Simulation summary

SevenNet-l3i5 (machine-learned potential) run on DyAgAu4 (space group I-4m2) finished: cell volume per atom = 20 Å^3/atom
r2SCAN+D3(BJ) run on Ba5Mg (space group C2/m) finished: theoretical Eg = 0.0 eV
PBEsol+DMFT run on MgPt4Zn2Ge (space group P4/mmm), Ni substituting for Zn (next to 4 Ge and 8 Pt), 25% Ni finished: largest lasting magnetic moment of any d shell in the paramagnetic regime = 0.429 μ_B, largest instantaneous d-shell magnetic moment = 1.012 μ_B
v2-sregTM run on Ni5SiSe2 (space group I4/mmm) finished: DOS within ~0.2 eV of EF = 0.547 states/eV per atom
HSE12s run on Zr2Zn3 (space group Fdd2), (100) surface, 4.6 Å thick film (remark: doubtful: it includes the strain energy of another functional's geometry) finished: surface energy per unit area = 1.5 J/m²
DFT-LDA run on Mn2Fe3Al3 (space group Immm) finished: DOS within ~0.2 eV of EF = 0.663 states/eV per atom
HSE06 hybrid DFT run on Cs2ReFBr5 (space group I4mm), (100) surface, 3.7 Å thick film (remark: not the ground state) finished: surface energy per unit area = 0.1 J/m²
DFT (PBEsol) run on Co2NiCu3 (space group P3m1), (11-20) surface, 4.9 Å thick film finished: DOS within ~0.2 eV of EF = 1.001 states/eV per atom, maximum spin magnetic moment on a single atom = 1.912 μ_B
r2SCAN meta-GGA run on MgVO3 (space group Cmcm), Nb(V), 1 of 8 replaced finished: substitution energy E_sub = 0.4 eV
r2SCAN+rVV10 run on orthorhombic LuFeO3 (space group Pnma), (100) surface, 8.3 Å film finished: net magnetic moment μ = 1.0 μB/atom
r2SCAN meta-GGA run on Al2AsBi (space group I-42d), (110) surface, 6.4 Å thick film finished: conduction band minimum below the vacuum level = 4.8 eV
AM05 run on YLuCu4O8 (space group I-4) (remark: doubtful: the run may have ended in a false, metastable or unconverged electronic or spin state) finished: net magnetic moment μ = 0.0 μB/atom